Simulation summary

formula	space group	lab value	theory	calculated least direct gap with spin-orbit coupling [eV]
triclinic C₁₃H₁₂Br₂N₄OPb	P1̄	-	r2SCAN+rVV10	2.27
monoclinic LiSbO₂	P2₁/c	-	r2SCAN+rVV10	3.61
monoclinic Ag₂PtBr₈	C2/m	-	r2SCAN+rVV10	1.22
Nb3TeICl6	P3m1	-	r2SCAN+rVV10	0.89
hexagonal Bi₂Ge₃O₉	P6₃/m	-	r2SCAN	3.56
orthorhombic Ag₂CdSnSe₂S₂	Fmm2	-	r2SCAN+rVV10	0.30
cubic MgCd₃Te₄	P4̄3m	-	r2SCAN+rVV10	1.37
tetragonal stannous sulfide	P4/nmm	SnS (orthorhombic, Pnma): smallest direct gap 1.3 eV (approximate)	r2SCAN+rVV10	0.86
orthorhombic BaSbF₅	Pbcm	-	r2SCAN	5.35
corundum-type Mg4Ta2O9	P-3c1	-	r2SCAN	4.79
AgAuBr2Cl2	C2/c	-	r2SCAN+rVV10	0.88
orthorhombic tetraindium tritelluride	Pnnm	band gap 0.48 eV (In4Se3 type, orthorhombic, direct)	r2SCAN+rVV10	0.31
rhombohedral MgHgSeS	R3m	-	r2SCAN+rVV10	0.66